Compound, Symmetry, System, Theory, Remark, Result
UCd2O5, C2/c, "O-site Se (site 2 of 3), 1 in 20", PBEsol+U, -, calculated maximum gap around the Fermi energy 2.024 eV; calculated occupied-unoccupied gap 2.024 eV
PtTeCl2, P2_1/m, "Cl-site Se (1-fold site), 1 in 16", r2SCAN meta-GGA, -, calculated maximum gap around the Fermi energy 1.030 eV; calculated occupied-unoccupied gap 0.000 eV
Zr3S2Se4, -, "neutral S-on-Se antisite (site 2 of 2) in a sheet, 27-atom cell", HISS, -, calculated maximum gap around the Fermi energy 1.849 eV; calculated occupied-unoccupied gap 1.849 eV
HPN2, P2_12_12_1, "neutral N vacancy (2-fold site), 32-atom cell", DD-r²SCANH, doubtful, calculated maximum gap around the Fermi energy 3.113 eV
LiAlMo2O8, P-1, -, r²SCAN0, -, calculated maximum gap around the Fermi energy 6.397 eV; calculated occupied-unoccupied gap 6.397 eV
CaMgSc4O8, R3m, -, HSE06+SOC, -, calculated maximum gap around the Fermi energy 5.669 eV; calculated occupied-unoccupied gap 5.669 eV
Cs2LiRhCl6, P-3m1, "S substituting for Cl, 1 in 18", sX-LDA, -, calculated maximum gap around the Fermi energy 1.556 eV; calculated occupied-unoccupied gap 1.556 eV; total magnetization of the cell 1 μ_B; largest atomic spin magnetic moment 0.553 μ_B
K2BaMo2O8, R-3m, -, HSE06 hybrid DFT, -, calculated maximum gap around the Fermi energy 5.952 eV; calculated occupied-unoccupied gap 5.952 eV
ordered Ge3.5Si3.5C, P1, "C-site O (next to 4 Si), 1 in 4", HSE06 hybrid DFT, -, calculated maximum gap around the Fermi energy 0.233 eV; calculated occupied-unoccupied gap 0.233 eV
Ga3AlSiO8, Cm, "O-site Cl (site 2 of 8), 1 in 16", HSE06 hybrid DFT, -, calculated maximum gap around the Fermi energy 4.044 eV; calculated occupied-unoccupied gap 0.000 eV
YInAl2N4, I-4, "neutral H at an interstitial site, 40-atom cell", HSE06 hybrid DFT, -, calculated maximum gap around the Fermi energy 2.853 eV; calculated occupied-unoccupied gap 0.000 eV
LiSc2NbO6, R3, -, DD-PBE0, -, calculated maximum gap around the Fermi energy 6.160 eV; calculated occupied-unoccupied gap 6.160 eV
CaLu2O4, Fd-3m, -, HSE06 hybrid DFT, -, calculated maximum gap around the Fermi energy 5.439 eV; calculated occupied-unoccupied gap 5.439 eV
Cd2MnSbO6, C2/m, "Cd-site In, 1 in 8", HSE06 hybrid DFT, not the ground state, calculated maximum gap around the Fermi energy 1.609 eV; calculated occupied-unoccupied gap 0.000 eV; total magnetization of the cell 17 μ_B; largest atomic spin magnetic moment 4.103 μ_B
HfSi2O6, C2/c, "neutral O vacancy (site 1 of 3), 36-atom cell", DSH+SOC, -, calculated maximum gap around the Fermi energy 6.359 eV; calculated occupied-unoccupied gap 6.359 eV
O1-NiO2, P-3m1, "Zn substituting for Ni, 5.56% Zn", HSE06+D3(BJ), doubtful, calculated maximum gap around the Fermi energy 1.101 eV
RbHSeO4, P1, -, DFT (PBEsol), -, calculated maximum gap around the Fermi energy 3.885 eV; calculated occupied-unoccupied gap 3.885 eV
In6AsSb5, C2, -, HSE06 hybrid DFT, -, calculated maximum gap around the Fermi energy 0.325 eV; calculated occupied-unoccupied gap 0.325 eV
Cu4In3GaO8, P2/m, -, HSE06 hybrid DFT, -, calculated maximum gap around the Fermi energy 1.761 eV; calculated occupied-unoccupied gap 1.761 eV
Sr2CN2ClBr, Cm, "Cl-site S, 1 in 6", r²SCAN0, -, calculated maximum gap around the Fermi energy 3.084 eV; calculated occupied-unoccupied gap 2.990 eV; total magnetization of the cell 1 μ_B; largest atomic spin magnetic moment 0.513 μ_B
MgZn2S3, P6_3mc, "neutral Mg self-interstitial, 36-atom cell", DSH, doubtful, calculated maximum gap around the Fermi energy 2.005 eV
TiSi3C4, Amm2, "Ti-site Hf, 1 in 6", r²SCAN+D3(BJ)-ATM, doubtful: the cell isn't fully relaxed, calculated maximum gap around the Fermi energy 1.720 eV; calculated occupied-unoccupied gap 1.720 eV
Al2BP2As, I-4m2, "B-site Ge, 1 in 5", HSEsol, -, calculated maximum gap around the Fermi energy 1.056 eV; calculated occupied-unoccupied gap 0.000 eV
Sr3Cr2O8, C2, "neutral Sr vacancy (8-fold site), 26-atom cell", HSE12s, doubtful, calculated maximum gap around the Fermi energy 2.918 eV